Calculated properties

r²SCAN+rVV10 run on RbReO4 (I41/a) finished: mass per unit volume = 5.15 g/cm³, cohesive energy of the solid = 5.43 eV/atom; vs experiment: density 4.99 g/cm³ (H0_4)
r2SCAN run on Fe2GaAl3 intermetallic (P4mm) finished: ΔH_f = -0.2 eV/atom
DD-r²SCANH with spin-orbit coupling run on Ta3SBr7 (Cm) finished: minimum direct energy gap less the fundamental gap with the dielectric-dependent hybrid DD-r²SCANH = 0.02 eV
PBE run on TaCrFe4Ge2 (R-3m) finished: mean atomic volume = 12 A^3/atom
HSEsol run on BaBeSi2Te6 (P1) finished: calculated E_g^dir = 2.04 eV, mass per unit volume = 5.23 g/cm³
HSE06 run on BaCuSF (barium copper sulfur fluoride) (P4/nmm) finished: calculated E_g^dir = 2.76 eV; vs experiment: band gap 3.2 eV (P4/nmm, 298 K, bulk, undoped)
r2SCAN run on V3AsN (Cmcm) finished: net spin moment = 0.0 Bohr magnetons per atom
r2SCAN run on Na2CdGeO4 (I-4) finished: net spin moment = 0.0 Bohr magnetons per atom
r²SCAN+U run on LiFe2F6 (C2), element: Li finished: E_hull after complete Li extraction = 18 meV per atom
DD-RSH-CAM with spin-orbit coupling run on TlF (thallium(I) fluoride) (P6_3/m) finished: calculated E_gap = 4.7 eV
r2SCAN run on PbSiO3 (R3m) finished: ΔH_f = -2.3 eV/atom; vs experiment: PbSiO3 (phase not stated): formation enthalpy -1145.7 kJ/mol, or -2.3749 eV/atom (298 K)
HSE06 run on cubic rubidium manganese trichloride finished: net spin moment = 0.0 Bohr magnetons per atom